Within r2SCAN meta-GGA, anti-Ruddlesden-Popper Na4OI2 (210) (Na4OI2 termination above Na4OI2, from the bulk band edges) is found to have a conduction band minimum below the vacuum level of 1.3 eV.

Ni incorporated on the Sn sublattice in chalcopyrite zinc tin nitride was studied in r2SCAN with HSE06 band edges, where its number of unpaired electrons (q = +2) equals 0.00, its number of unpaired electrons (q = +1) equals 1, its number of unpaired electrons (q = 0) equals 2 and its number of unpaired electrons (q = -1) equals 3.

Within HSE06 hybrid DFT, Mg incorporated on the Ga sublattice in tetragonal AgGaGeS4 (AGGS) [I-4] (remark: further charges may be stable) is found to have a (0/+1) CTL above the VBM of 0.09 eV, a (0/+1) CTL below the CBM of 2.98 eV, a (-1/0) CTL above the VBM of 0.36 eV and a (-1/0) CTL below the CBM of 2.71 eV.

Within r2SCAN with HSE06 band edges, As incorporated on the S sublattice in enargite-type copper thiophosphate (4b lattice site, (x, y, z) = (0.24, 0.67, 0.62), growth limit where this defect forms most easily) is found to have a defect formation enthalpy with the Fermi energy at midgap of 0.76 eV.

Within PBE0, O on N's site next to interstitial H in beta-Si3N4 [P63/m] (remark: the host may rearrange around O_N–H_i(0)) is found to have an E_bind (energy released on pairing) for O_N^• + H_i′ → (O_N–H_i)^× of 2.63 eV.

Within r2SCAN+rVV10 with HSE06 band edges, a H interstitial defect in tetragonal Sr4As2O [I4/mmm] (in the growth regime where the defect forms most readily) is found to have a defect formation enthalpy with the Fermi energy at midgap of 1.17 eV.

Sr incorporated on the Ag sublattice in orthorhombic Ag2SiO3 (silver metasilicate) [P2_12_12_1] (4a site (0.1, 0.13, 0.62), in equilibrium with the host's decomposition products) was studied in r2SCAN with HSE06 band edges (remark: further charges may be stable), where its defect formation enthalpy with the Fermi energy at midgap equals 1.28 eV.

monoclinic SnCdCu2SeS3 (20-1) [Cm] (CdSnS2 termination above Cu2SeS, from the bulk band edges) was studied in HSE06 hybrid DFT, where its valence band maximum below the vacuum level equals 5.4 eV.

Interstitial F in alpha-CaAlF5 [C2/c] was studied in r2SCAN with HSE06 band edges, where its number of unpaired electrons (q = +1) equals 0.00, its number of unpaired electrons (q = 0) equals 1 and its number of unpaired electrons (q = -1) equals 0.00.

Within PBE0, Cl incorporated on the O sublattice paired with Mg incorporated on the Zr sublattice in monoclinic zirconia [P2_1/c] (remark: the host may rearrange around Cl_O–Mg_Zr(+1)) is found to have a (+1/+3) CTL above the VBM of 1.04 eV and a (-1/+1) CTL above the VBM of 1.58 eV.

Within r2SCAN meta-GGA, orthorhombic Al6Ru (111) [Cmcm] (Al termination above Al and 2 Al) is found to have a surface formation energy of 1.2 J/m².

vacancy-ordered double perovskite cesium tellurium chloride (331) (2 Cl (out of CsCl3) termination above CsCl (out of CsCl3) and Te, from the bulk band edges) was studied in r2SCAN+rVV10, where its valence band maximum below the vacuum level equals 6.5 eV.

Within r2SCAN meta-GGA, orthorhombic NbTa2C3 (103) [Immm] (NbTa2C3 termination above NbTa2C3) is found to have an outward displacement of the outermost C atoms relative to the slab centre of 0.06 angstrom, an outward displacement of the outermost Ta atoms relative to the slab centre of -0.13 angstrom and an outward displacement of the outermost Nb atoms relative to the slab centre of -0.13 angstrom.

Within r2SCAN meta-GGA, a Hf vacancy defect paired with a H interstitial defect in hafnon (hafnium silicate) is found to have a (-3/-1) CTL above the VBM of 0.97 eV.

The (001) surface of PrNiGe2 [Cmcm] (ending in PrNiGe2 over PrNiGe2) was studied in r2SCAN meta-GGA, where its outward displacement of the outermost Pr atoms relative to the slab centre equals -0.05 angstrom and its outward displacement of the outermost Ni atoms relative to the slab centre equals -0.11 angstrom.

Within r2SCAN meta-GGA, hexagonal InBa3Cl3F6 (31-40) [P6_3/m] (2 Cl termination above BaCl (out of BaClF6), 2 F (out of BaClF6), Ba, Ba, In, 2 Cl, BaClF4 (out of BaClF6), 6 F (out of BaClF6) and Ba) is found to have an outward displacement of the outermost Cl atoms relative to the slab centre of -0.06 angstrom.